Calculated properties

We ran r²SCAN+rVV10 on the band of the Zn-C stretch of CH2 bonded to C and Zn (one mode per cell) at the reacting site after the step O-SiMe3* + ZnEt2 → O-ZnEt* + SiMe3Et (earlier: SiMe3(NMe2) binds at O-H and loses NMe2 as HNMe2) on α-cristobalite SiO2(101) with 4.9 single silanols per nm² (1.6 nm² cell) (remark: not checked against measurements; the product may have lower forms; less sure, as it couples to atoms that were held) and found that its infrared intensity (per cell, field normal to the surface) is 9.6 km/mol.